Q: What does r2SCAN on r2SCAN+rVV10 geometries give for a C atom (bonded to 3 H and Si; C-Si 1.85 Å) of intact adsorbed SiMe3(NMe2) on dried amorphous SiO2, with strained, exposed Si and 1.4 free OH per nm² (coverage 0.69 per nm²) (remark: one small patch, and a learned potential made the glass; the surface is metastable, as it has a lower form)?
A: The Q_Bader of C (ground state) is -0.77 e, the q_Bader(C) with the core hole (hole charge included) is -1.46 e and the Bader electrons gained by the adsorbate upon core-hole creation (overestimates the charge transfer) is 0.07.

Q: What does r2SCAN on r2SCAN+rVV10 geometries give for a C atom (bonded to 2 H, O and C) of intact adsorbed BuOH on bare Ru(0001) (coverage 0.99 per nm²)?
A: The Q_Bader of C (ground state) is 0.44 e, the q_Bader(C) with the core hole (hole charge included) is -0.64 e and the Bader electrons gained by the adsorbate upon core-hole creation (overestimates the charge transfer) is 0.45.